{"compound": "amorphous Ta50N32O18", "system": "without spin, neighbours within 0.45 Å of the summed covalent radii", "method": "r²SCAN", "remark": "a learned potential made the glass", "average N-Ta bond length, d_N-Ta [angstrom]": 2.17, "average O-Ta bond length, d_O-Ta [angstrom]": 2.14, "mean Ta-Ta bond length [angstrom]": 3.18}